Calculated properties

PBEsol on r2SCAN+rVV10 geometries run on Pca2_1 Hf₀.₅Zr₀.₅O₂ (100) slab in vacuum (6 cation layers), polar axis c, Hf and Zr in alternate planes, with 1 HF taken up on each face per 26 Å² cell (remark: not checked against measurements; sensitive to the arrangement of H) finished: vacuum level step across the film (positive-polarization side minus negative-polarization side) = -0.20 eV
PBEsol on r2SCAN+rVV10 geometries run on Pca2_1 HfO₂ (111) slab in vacuum (5 cation layers), polar axis c, at +1.5% biaxial strain, with 1 × (OH⁻ added on the positive face and H⁺ added on the negative face) per 46 Å² cell (remark: not checked against measurements; sensitive to the arrangement of H) finished: vacuum level step across the film (positive-polarization side minus negative-polarization side) = 0.56 eV
r2SCAN+rVV10 run on a free-standing (001) film of 8 cation layers cut from polar orthorhombic (Pca21) ZrO2, polar axis c, with 1 × (OH⁻ added on the positive face and H⁺ added on the negative face) per 27 Å² cell (remark: not checked against measurements; sensitive to the arrangement of H) finished: vacuum level step across the film (positive-polarization side minus negative-polarization side) = 0.11 eV
LDA on r2SCAN+rVV10 geometries run on free-standing wurtzite (P6_3mc) AlN(0001) slab with 6 cation layers, bare (remark: not checked against measurements; unsure, as the film's gap is nearly or fully closed in r2SCAN+rVV10; it may have no barrier to the lower form; only metastable) finished: vacuum level step across the film (positive-polarization side minus negative-polarization side) = -2.04 eV